First-principles data

Task: estimate the r2SCAN result for Co2NiIr2Al5 in P-1 (C2/m order).
Answer: density of states within about 0.4 eV of the Fermi energy 0.259 states/eV per atom, DOS spin polarization near E_F 32.49 %, largest atomic spin magnetic moment 0.965 Bohr magnetons and ΔE relative to the Cm configuration -2.755 meV per atom

Q: What does MS0 give for Ni2WTiHf2Si6 in Cm (remark: doubtful: the average over energy may be far from the value at the Fermi level itself, and can even change the other way)?
A: The density of states within about 0.4 eV of the Fermi energy is 0.519 states/eV per atom.

Task: estimate the HSE06 result for Cu10Pd4CoFe in C2/m (at the lattice parameters of FeCoPd4Ni10).
Answer: density of states within about 0.4 eV of the Fermi energy 0.265 states/eV per atom, DOS spin polarization near E_F -17.13 % and largest atomic spin magnetic moment 3.267 Bohr magnetons

Task: estimate the vdW-DF3-opt2 result for Pt3NbS3Se5 in P3m1 (uniaxial [0001] strain of +2.25%).
Answer: density of states within about 0.4 eV of the Fermi energy 0.313 states/eV per atom